Crystal & System & Functional & Remark & ¹⁷O quadrupolar coupling constant C_Q [MHz] \\
\hline
amorphous oxide of In and Zn in the atomic ratio 5:1 & O atom (bonded to 4 In at 2.04 to 2.43 Å), undefected host, quenched structure no. 1 & LAK on r2SCAN geometries & such values missed their lab check; a learned potential made the glass & 3.11 \\
amorphous InGaZnO4 quenched at 270 K/ps & O atom (bonded to 2 In, 1 Ga and 1 Zn at 1.81 to 2.37 Å), undefected host, quenched structure no. 5 & LAK on r2SCAN geometries & such values missed their lab check; a learned potential made the glass & -4.54 \\
amorphous InGaZnO_x (In/Ga/Zn molar ratio 1/3/2) & O atom (bonded to 1 In and 2 Ga; 2.95 Å from the defect) at an O vacancy holding one H (charge -1; as H on metal; the missing O was bonded to 3 Ga and 1 Zn; nearest metals Ga at 2.0 Å, Ga at 2.2 Å, Ga at 2.4 Å, Zn at 2.4 Å and Ga at 3.0 Å) & HSE06 on r2SCAN geometries & such values missed their lab check; a learned potential made the glass; it may ionize in a larger cell; metals trap two of the electrons, and in HSE06 such forms are almost never as stable as charge +1; includes a lasting rearrangement of the glass & 5.87 \\
amorphous In-Ga-Zn oxide (In:Ga:Zn = 3:1:1) & O atom (bonded to 1 In, 1 Ga and 1 Zn at 1.81 to 2.20 Å), defect-free, quenched sample 2 & HSE06 on r2SCAN geometries & such values missed their lab check; a learned potential made the glass & -3.69 \\
amorphous In-Zn oxide (In:Zn = 1:1) & O atom (bonded to 1 In and 3 Zn; 2.89 Å from the defect) at an O vacancy (charge +2; the missing O was bonded to 1 In and 3 Zn; nearest metals Zn at 2.3 Å, Zn at 2.3 Å, Zn at 2.5 Å, In at 2.5 Å and Zn at 3.0 Å) & HSE06 on r2SCAN geometries & such values missed their lab check; a learned potential made the glass & 2.31 \\
amorphous InGaZnO_x (In/Ga/Zn molar ratio 1/1/4) & O atom (bonded to 1 In and 3 Zn; 3.50 Å from the defect) at an O vacancy (charge 0; the missing O was bonded to 4 Zn; nearest metals Zn at 1.7 Å, Zn at 1.8 Å, Zn at 2.0 Å, Zn at 2.1 Å and Zn at 2.8 Å) & LAK on r2SCAN geometries & such values missed their lab check; a learned potential made the glass & -3.12 \\
amorphous Ga2O3 & O atom (bonded to 3 Ga; 3.76 Å from the defect) at interstitial H (charge -1; as a hydroxyl; nearest metals Ga at 2.5 Å, Ga at 2.5 Å, Ga at 2.8 Å, Ga at 3.0 Å and Ga at 3.0 Å) & LAK on r2SCAN geometries & such values missed their lab check; a learned potential made the glass; metals trap two of the electrons, and in HSE06 such forms are almost never as stable as charge +1; includes a lasting rearrangement of the glass & 2.70 \\
amorphous InGaZnO_x (In/Ga/Zn molar ratio 5/1/6) & O atom (bonded to 1 Ga and 2 Zn; 2.43 Å from the defect) at an O vacancy holding one H (charge -1; as H on metal; the missing O was bonded to 1 In, 1 Ga and 2 Zn; nearest metals Zn at 1.9 Å, Ga at 1.9 Å, In at 2.2 Å, Zn at 2.3 Å and Zn at 3.4 Å) & HSE06 on r2SCAN geometries & such values missed their lab check; a learned potential made the glass; it may ionize in a larger cell; metals trap two of the electrons, and in HSE06 such forms are almost never as stable as charge +1 & 4.02 \\
amorphous InGaZnO_x (In/Ga/Zn molar ratio 2/1/1) & O atom (bonded to 3 In and 1 Ga at 2.10 to 2.25 Å), undefected host, quenched structure no. 2 & r2SCAN with semicore states & such values missed their lab check; a learned potential made the glass & 1.89 \\
amorphous In-Ga-Zn oxide (In:Ga:Zn = 1:1:2) & O atom (bonded to 2 In, 1 Ga and 1 Zn at 1.86 to 2.23 Å), defect-free, quenched sample 2 & LAK on r2SCAN geometries & such values missed their lab check; a learned potential made the glass & 2.69 \\
amorphous InGaZnO_x (In/Ga/Zn molar ratio 1/2/1) & O atom (bonded to 3 Ga; 3.96 Å from the defect) at interstitial H (charge +1; as a hydroxyl; nearest metals In at 2.7 Å, Ga at 2.9 Å, In at 2.9 Å, Ga at 3.2 Å and Ga at 3.3 Å) & LAK on r2SCAN geometries & such values missed their lab check; a learned potential made the glass; includes a lasting rearrangement of the glass & 4.76 \\
amorphous InGaZnO_x (In/Ga/Zn molar ratio 4/2/3) & O atom (bonded to 1 Ga and 2 Zn; 2.89 Å from the defect) at interstitial H (charge -1; as H on metal; nearest metals In at 1.9 Å, In at 1.9 Å, Ga at 2.8 Å, Ga at 2.9 Å and In at 3.2 Å) & LAK on r2SCAN geometries & such values missed their lab check; a learned potential made the glass; usually not the lowest form at this charge; the sign means little, as η is near 1 & -4.73 \\